Simulation summary

| Crystal | Symmetry | Case | Method | Remark | Fault energy per unit area [mJ/m²] |
|---|---|---|---|---|---|
| FeAl | Pm-3m | antiphase boundary on (112), with a shift of 1/2[11-1] | PBEsol on r2SCAN geometries | the same calculation in r2SCAN missed its lab check | 532 |